Simulation summary

Crystal; Symmetry; Method; Volume [Å³/atom]
MnP-type MoAs; Pnma; DFT-PBE; 16.4